Q: What does HSE06+D3 give for TiP₂O₆F₂ (P3̄m1) (-0.75% biaxial strain in the (0001) plane)?
A: The lowest zone-center optical phonon frequency (negative if imaginary) is -76.69 cm⁻¹.

Q: What does DFT-HSE06 give for anhydrous copper nitroprusside (FeCuC₅N₆O) (+1.2% biaxial strain in the (001) plane)?
A: The lowest zone-center optical phonon frequency (negative if imaginary) is 40.84 cm⁻¹.

Task: estimate the DFT-r2SCAN result for Au₂CrO₂ (P3̄m1) (-1% biaxial strain in the (0001) plane).
Answer: DOS spin polarization near E_F 86.11 %, largest local spin magnetic moment μ_spin 2.392 μB, E_strain 2.539 meV per atom and avg. in-plane stress (+ = tension) -3.152 GPa

Task: estimate the DFT (LDA) result for Rh5Au4 (I4/mmm) (remark: doubtful: it includes the strain energy of another functional's geometry).
Answer: E_f 0.22 eV/atom

Q: What does PET-OMat-S (machine-learned potential) give for Sc₄Zr₂Bi₂ON (I4/mmm)?
A: The lowest zone-center optical phonon frequency (negative if imaginary) is -68.72 cm⁻¹.

Q: What does optB88-vdW give for HfPt₃ (Pm3̄m) (on the lattice of VPt3)?
A: The density of states N(E) averaged over approximately E_F ± 0.2 eV is 0.090 states/eV per atom.

Task: estimate the DFT-r2SCAN result for ordered Cd₀.₇₅Hg₀.₂₅S₀.₂₅Se₀.₅Te₀.₂₅ (Cm).
Answer: calculated density 6.011 g/cc, ⟨d_NN⟩ 2.615 Å, unit-cell edge length a 8.745 Å, length of lattice vector b 8.756 Å, lattice constant c 7.562 Å and lattice angle β of the conventional cell 125.3 deg

Task: estimate the DFT-r2SCAN result for Pd₂AuCu (P4/mmm).
Answer: calculated density 13.37 g/cc, ⟨d_NN⟩ 2.650 Å, unit-cell edge length a 2.826 Å, lattice constant c 7.365 Å and average distance from the Pd site to its 12 nearest neighbors 2.756 Å

Task: estimate the DFT-PBEsol result for MnO2 (Pnnm) (at 4.5 GPa).
Answer: magnetic moment per atom 1.00 μB/atom

Task: estimate the MACE-MPA-0+D3(BJ) (machine-learned potential) result for Ba₂SrO₃ (Immm).
Answer: E_f -2.79 eV/atom

Task: estimate the DFT-r2SCAN result for K₂NaInI₄ (P2/m).
Answer: effective mass of electrons 0.53 m_0

Task: estimate the optB88-vdW result for Cd₄SbAsBr₂ (I4̄).
Answer: effective mass of electrons 0.06 m_0

Task: estimate the DFT-PBEsol result for ordered CsAu₃Se₁.₅S₀.₅ (Cm) (remark: without LO-TO splitting).
Answer: top zone-centre optical mode 335 cm⁻¹

Task: estimate the PET-OMAD-S (machine-learned potential) result for rhombohedral LaCuO₃ (-0.5% biaxial strain in the (10-10) plane).
Answer: lowest zone-center optical phonon frequency (negative if imaginary) 92.97 cm⁻¹

Q: What does r²SCAN+SOC give for La₂Ni₃Ga (P6̄m2)?
A: The mean atomic volume is 20.2 Å3/atom.

Q: What does PET-MAD-S 1.6 (machine-learned potential) give for Au₈SF₆ (R3̄) (remark: without LO-TO splitting)?
A: The top zone-centre optical mode is 377 cm⁻¹.

Task: estimate the PET-OMat-S (machine-learned potential) result for K₃AgBr₃I (Cm).
Answer: mean atomic volume 38.0 Å3/atom

Task: estimate the DFT-PBEsol result for LaLuV₂O₈ (I4̄m2).
Answer: effective mass of electrons 1.16 m_0

Task: estimate the DFT-PBEsol result for SrAlAuS₃ (Cmcm) (remark: without LO-TO splitting).
Answer: top zone-centre optical mode 393 cm⁻¹

Q: What does DFT-r2SCAN give for Ca4As2BrI (R-3m) (+1.5% shear strain between [11-20] and [1-100]) (remark: without LO-TO splitting)?
A: The top zone-centre optical mode is 238 cm⁻¹.

Task: estimate the DFT-PBEsol result for In₂Ge₂ScGaTe₆ (C2).
Answer: density of states N(E) averaged over approximately E_F ± 0.4 eV 0.333 states/eV per atom

Task: estimate the DFT-HSE06 result for ordered Ge₀.₂Si₀.₈ (C2/m).
Answer: calculated band gap 1.13 eV
When Ge0.2Si0.8 (alloy, amorphous) is measured, the optical gap is 1.62 eV (film, hydrogenated (a-Si1-xGex:H), glow discharge).

Task: estimate the PET-OMAD-S (machine-learned potential) result for ordered Hf₀.₂₅Zr₀.₇₅Ge (Cm).
Answer: E_f -0.86 eV/atom

Q: What does DFT-PBEsol give for MgHgS2 (Cm) (remark: without LO-TO splitting)?
A: The top zone-centre optical mode is 339 cm⁻¹.